First-principles data

At the r2SCAN+rVV10 on rev-vdW-DF2 geometries level, Hf adatom on a free-standing 1H-NbS2 monolayer with a V_S2 column vacancy (top and bottom S of the same column missing) (remark: this method missed its lab check; noisy, as this method makes the sheet falsely magnetic; a lower state that displaces an atom of the sheet isn't counted) shows an E_bind at the most favourable binding site, free-atom reference, positive when bound of 7.37 eV and an energy change from an adatom on the pristine sheet to the most stable site of 0.15 eV.

According to r2SCAN+rVV10 on rev-vdW-DF2 geometries, Sr single atom on a free-standing 1H-TaS2 monolayer with a single O-for-S substitution in the top S layer (remark: this method missed its lab check; noisy, as this method makes the sheet falsely magnetic) has an E_bind at the most favourable binding site, free-atom reference, positive when bound of 5.79 eV, an ETS − E_free atom for penetration through the sheet of -1.43 eV, an energy change from an adatom on the pristine sheet to the most stable site of -0.79 eV and a saddle-point energy for permeation through the sheet, relative to an adatom on the pristine sheet of 3.56 eV.

At the r²SCAN level, interstitial B paired with Al substituting for Mo in molybdenum (Mo) in Im-3m (108-site cell, d_pair = 2.21 Å, 4 host neighbors in common, CN(B–Mo) = 5) (remark: not checked against measurements; too high if a lone guest has a lower form; the interaction reaches far, so further shells and periodic images may matter) shows a binding energy Eb (positive values indicate an attractive interaction) of -0.310 eV.

At the r²SCAN level, the Cu-O complex (substitutional Cu and off-center substitutional O on two Ni sites) in nickel monoaluminide (NiAl) in Pm-3m (CsCl prototype, 108-site cell, d_pair = 3.12 Å, d_sites = 2.86 Å, 2 host atoms neighboring both defects, O adjacent to 4 Al + 1 Ni) (remark: not checked against measurements; may include binding to the vacancy beside O) shows a binding energy Eb (positive values indicate an attractive interaction) of -0.077 eV.

At the r2SCAN+rVV10 level, one Sc atom on free-standing monolayer 1H-WSe2 with two neighbouring Se vacancies in the upper face (remark: this method missed its lab check) shows an E_bind at the most favourable binding site, free-atom reference, positive when bound of 4.95 eV, an ETS − E_free atom for penetration through the sheet of -1.54 eV, a formation energy at the most stable site, referenced to bulk Sc of -0.76 eV, a transition-state energy for passing through the sheet, relative to bulk Sc of 2.65 eV, an energy change from an adatom on the pristine sheet to the most stable site of -3.38 eV and a saddle-point energy for permeation through the sheet, relative to an adatom on the pristine sheet of 0.04 eV.

At the RPBE on r2SCAN+rVV10 geometries level, Y adatom on a free-standing 1H-MoTe2 monolayer with a V_Te2 column vacancy (top and bottom Te of the same column missing) (remark: the same calculation in r2SCAN+rVV10 missed its lab check; at its deepest site the atom has taken the place of one Mo, which it pushed off) shows an E_bind at the most favourable binding site, free-atom reference, positive when bound of 3.96 eV and an energy change from an adatom on the pristine sheet to the most stable site of -2.65 eV.

At the HSE06+rVV10 on r2SCAN+rVV10 geometries level, one Ga atom on substrate-free graphene with a V6 hole (one C6 ring removed) and one F attached to each of its 6 rim atoms (remark: the same calculation in r2SCAN+rVV10 missed its lab check; a lower state that displaces an atom of the sheet isn't counted) shows an E_bind at the most favourable binding site, free-atom reference, positive when bound of 0.86 eV and an energy change from an adatom on the pristine sheet to the most stable site of 0.14 eV.

According to RPBE-D3(0) on r2SCAN+rVV10 geometries, a single C atom on free-standing monolayer 1H-WSe2 with two Se vacancies, one per face, as close together as possible (remark: barely checked against measurements) has an E_ads at the preferred site (vs. isolated atom, > 0 if bound) of 7.87 eV.

According to HSE06+rVV10 on r2SCAN+rVV10 geometries, one Ta adatom on freestanding perfect h-BN monolayer with the in-plane lattice expanded by 6% biaxially (remark: the same calculation in r2SCAN+rVV10 missed its lab check) has an E_bind at the most favourable binding site, free-atom reference, positive when bound of 1.26 eV and an ETS − E_free atom for penetration through the sheet of 0.41 eV.

According to PBEsol on rescaled r2SCAN geometries, interstitial H paired with Al substituting for Rh in rhodium (Rh) in Fm-3m (supercell size: 108 sites) (remark: not checked against measurements) has a binding energy (most stable structure identified, positive for attraction and negative for repulsion) of 0.052 eV.

At the rev-vdW-DF2 on r2SCAN+rVV10 geometries level, single Zr atom on suspended 1H-MoS2 monolayer with a 21.8° 5-7 tilt grain boundary having Mo-Mo bonds (remark: the same calculation in r2SCAN+rVV10 missed its lab check) shows an E_bind at the most favourable binding site, free-atom reference, positive when bound of 6.86 eV, an ETS − E_free atom for penetration through the sheet of -4.77 eV, an energy change from an adatom on the pristine sheet to the most stable site of -3.46 eV and a saddle-point energy for permeation through the sheet, relative to an adatom on the pristine sheet of -1.36 eV.

According to rev-vdW-DF2, lone strontium atom on a free-standing one-layer 1H-NbS2 membrane with one missing S atom in the top face (remark: the same calculation in r2SCAN+rVV10 missed its lab check; a site away from the opening is lower) has an E_bind at the most favourable binding site, free-atom reference, positive when bound of 4.45 eV, a formation energy at the most stable site, referenced to bulk Sr of -2.86 eV and an energy change from an adatom on the pristine sheet to the most stable site of 0.66 eV.

According to HSE06-D3(BJ) on r2SCAN+rVV10 geometries, one H atom on free-standing monolayer h-BN with a six-atom hole (one ring) whose 6 rim atoms each carry one H (remark: barely checked against measurements) has an E_ads at the preferred site (vs. isolated atom, > 0 if bound) of 0.29 eV, a ΔE relative to ½ H2, deepest site of 1.97 eV and a lowest-energy-site energy relative to adsorption on the pristine layer of -0.26 eV.

At the RPBE on rescaled r2SCAN geometries level, the H-N interstitial pair in ruthenium (Ru) in P63/mmc (96-site supercell, pair separation 3.51 Å, 1 common host neighbor, H coordinated by 6 Ru and N by 6 Ru) (remark: not checked against measurements) shows a binding energy Eb (positive values indicate an attractive interaction) of -0.043 eV.

At the RPBE on r2SCAN+rVV10 geometries level, Zr adatom on a free-standing 1H-MoTe2 monolayer with a V_Te2 column vacancy (top and bottom Te of the same column missing) (remark: the same calculation in r2SCAN+rVV10 missed its lab check; at its deepest site the atom has taken the place of one Mo, which it pushed off) shows an E_bind at the most favourable binding site, free-atom reference, positive when bound of 5.35 eV and an energy change from an adatom on the pristine sheet to the most stable site of -3.58 eV.

At the rev-vdW-DF2 on r2SCAN+rVV10 geometries level, one Zr atom on free-standing monolayer GaSe with one Se vacancy in the upper face (remark: the same calculation in r2SCAN+rVV10 missed its lab check; a lower state that displaces an atom of the sheet isn't counted) shows an E_bind at the most favourable binding site, free-atom reference, positive when bound of 5.77 eV and an energy change from an adatom on the pristine sheet to the most stable site of -0.55 eV.